DFT results

Calculations on cleavage on the (311) plane of Ru (Fm-3m) (cut between atomic planes 1.14 Å apart) with RPBE on rescaled r2SCAN geometries (remark: not checked against measurements; may be of another magnetic state) yield a relaxed work of separation W_sep in the 1×1 surface cell (both surfaces combined) of 5.44 J/m2, an unrelaxed work of separation (both surfaces combined) of 5.77 J/m2 and a critical stress σ_c for rigid cleavage, estimated at the r²SCAN peak-stress opening of 35.1 GPa.
Calculations on cleavage fracture on a (111) plane decorated with Cd_Ir substitutional defects in cubic Ir (Fm3̄m) (3.91 Cd per nm² or 1 per 4 primitive cells of the plane, neutral cell, cut between atomic planes 2.22 Å apart) with r2SCAN (remark: not checked against measurements) yield an ideal work of separation to form two relaxed surfaces of 4.11 J/m2.